{"formula": "WSSe", "sg": "P3m1", "xc": "PBE+D3(BJ)", "total energy with respect to the P-6m2 configuration with 30% unlike-atom pairs [meV/atom]": -3.264}
{"formula": "MoSSe", "sg": "P-3m1", "case": "P-3m1 order with 25% unlike pairs", "xc": "GFN1-xTB (tight binding)", "remark": "doubtful: it relaxed to a cell whose proportions differ from the given one's by over 8%", "total energy with respect to the P-6m2 configuration with 30% unlike-atom pairs [meV/atom]": 19.99}
{"formula": "Ga2TeSe", "sg": "P-6m2", "case": "P-6m2 order with 35% unlike pairs", "xc": "PET-MAD-S 1.6+D3(BJ) (machine-learned potential)", "total energy with respect to the P-6m2 configuration with 30% unlike-atom pairs [meV/atom]": 1.288}